First-principles data

r2SCAN meta-GGA run on Cu₂Zn (Cmmm, No. 65) finished: Bader partial charge averaged over Cu sites = -0.10 e, Bader partial charge averaged over Zn sites = 0.19 e